DFT results

1. Mg₃ZnO₄ (space group C2/m, monoclinic), +1.6% biaxial strain in the (010) plane: DFT (r2SCAN) calculated band gap 3.92 eV
2. GeSiC₂ (space group P4̄m2, tetragonal), at 4 GPa: hybrid DFT (HSE06) calculated band gap 2.31 eV
3. In₄Al₄PAs₇ (space group R3m, rhombohedral): HISS+SOC mean electron effective mass 0.10 m_e
4. KLa₂TaS₄O₂ (space group P1̄, triclinic): vdW-DF2 mean electron effective mass 0.93 m_e
5. Cd₂Hg₃STe₄ (space group Cm, monoclinic): PET-MAD-S 1.6+D3(BJ) (machine-learned potential) (remark: without LO-TO splitting) highest zone-center phonon frequency 254 cm-1
6. NbAl₂C₂ (space group R3̄m, rhombohedral): hybrid DFT (HSE06) elastic constant C33 333.4 GPa, elastic constant C44 58.24 GPa, Poisson's ratio (Hill average) 0.245, longitudinal speed of sound in a polycrystal 8.297 km/s, transverse speed of sound in a polycrystal 4.823 km/s, elastic Debye temperature 700.1 K
7. LiCu₂Si (space group Fm3̄m, cubic): PET-OMat-S (machine-learned potential) (remark: without LO-TO splitting) highest zone-center phonon frequency 424 cm-1
8. chalcopyrite silver gallium selenide (space group I4̄2d, tetragonal): DFT (PBEsol) formation energy -0.41 eV/atom; vs experiment: formation enthalpy = -239.4 kJ/mol, or -0.6203 eV/atom (298 K, EMF)
9. SrScPd₂Al (space group I4̄m2, tetragonal): DFT (PBEsol) volume 21.2 Å³/atom
10. TaPtGa (space group F-43m): vdW-DF3-opt1 formation energy -0.57 eV/atom
11. Sr₂RuGa (space group R3m, rhombohedral), -1.5% biaxial strain in the (0001) plane: hybrid DFT (HSE06) lowest optical phonon at the zone centre (negative if imaginary) 70.85 cm⁻¹
12. CaNiSi2 (space group P63/mmc): DFT (PBEsol) elastic constant C33 105.6 GPa, elastic constant C44 56.96 GPa, Poisson's ratio (Hill average) 0.240, longitudinal speed of sound in a polycrystal 6.559 km/s, transverse speed of sound in a polycrystal 3.837 km/s, elastic Debye temperature 494.3 K